DFT results

NbMnRuSn (F-43m) by r2SCAN -> Re(ε) at 633 nm 12, ε_2 at 633 nm 22
Ba2NiSn6 (P-3m1) by r2SCAN -> Re(ε) at 633 nm 0.01, ε_2 at 633 nm 20
La4Ni2InGe4 (C2/m) by r2SCAN -> Re(ε) at 633 nm 2.4, ε_2 at 633 nm 21
VFeRuGa (F-43m) by r2SCAN -> Re(ε) at 633 nm 18, ε_2 at 633 nm 53
NbZn (P4/mmm) by r2SCAN -> Re(ε) at 633 nm 4.2, ε_2 at 633 nm 18
Y3BiS2 (P-3m1) by r2SCAN -> Re(ε) at 633 nm -5.0, ε_2 at 633 nm 7.0
Sc2Rh3Si5 (C2/c) by r2SCAN -> Re(ε) at 633 nm 5.9, ε_2 at 633 nm 18
TiRhZn2 (P2_1/m) by r2SCAN -> Re(ε) at 633 nm 0.55, ε_2 at 633 nm 18
Sc3Pt12Al (P4/mmm) by r2SCAN -> Re(ε) at 633 nm 16, ε_2 at 633 nm 27
AuAsTe (P-1) by r²SCAN+rVV10 -> Re(ε) at 633 nm 5.1, ε_2 at 633 nm 13
CoIr3 (R-3m) by r2SCAN -> Re(ε) at 633 nm -25, ε_2 at 633 nm 32
Li2Rh3B2 (Pbam) by r2SCAN -> Re(ε) at 633 nm 3.3, ε_2 at 633 nm 17
La3Ni3Bi4 (I-43d) by r2SCAN -> Re(ε) at 633 nm 12, ε_2 at 633 nm 17
Ag5Au4Sn (C2/m) by r2SCAN -> Re(ε) at 633 nm -16, ε_2 at 633 nm 9.5
ErTc2 (P63/mmc) by r2SCAN -> Re(ε) at 633 nm -8.6, ε_2 at 633 nm 29
CaAu9Al2 (I4_1/amd) by r2SCAN -> Re(ε) at 633 nm -17, ε_2 at 633 nm 8.5
LaNiSi2 (Cmcm) by r2SCAN -> Re(ε) at 633 nm 1.9, ε_2 at 633 nm 17
Hf4Ge2CN (P-3m1) by r2SCAN -> Re(ε) at 633 nm -0.84, ε_2 at 633 nm 17
Cu6AlGe (Pmm2) by r2SCAN -> Re(ε) at 633 nm -7.1, ε_2 at 633 nm 6.7
SrMgAg4In2 (R-3m) by r2SCAN -> Re(ε) at 633 nm -12, ε_2 at 633 nm 12
Pd6Ga2P (P-62m) by r2SCAN -> Re(ε) at 633 nm 8.9, ε_2 at 633 nm 26
Th3SnC (Cmcm) by r2SCAN -> Re(ε) at 633 nm -2.8, ε_2 at 633 nm 22
Ni3IrGe4 (Pm) by r2SCAN -> Re(ε) at 633 nm 4.1, ε_2 at 633 nm 21
PtSn2 (Pnnm) by r2SCAN -> Re(ε) at 633 nm 1.3, ε_2 at 633 nm 12
Gd2IrPb (P4/mmm) by r2SCAN -> Re(ε) at 633 nm -0.85, ε_2 at 633 nm 21
Pd3Bi (Pmmn) by r2SCAN -> Re(ε) at 633 nm -6.0, ε_2 at 633 nm 22
CrCoRh2 (I4/mmm) by r2SCAN -> Re(ε) at 633 nm -13, ε_2 at 633 nm 32
UNTe (P4/nmm) by r2SCAN -> Re(ε) at 633 nm 8.1, ε_2 at 633 nm 16
V2RhPd (P4/mmm) by r2SCAN -> Re(ε) at 633 nm -4.9, ε_2 at 633 nm 35
SrPd4Bi12 (Im-3) by r²SCAN+rVV10 -> Re(ε) at 633 nm -10, ε_2 at 633 nm 22
SrPb (Cmcm) by r2SCAN -> Re(ε) at 633 nm 13, ε_2 at 633 nm 22
Sr3Pd20P6 (Fm-3m) by r2SCAN -> Re(ε) at 633 nm -2.9, ε_2 at 633 nm 15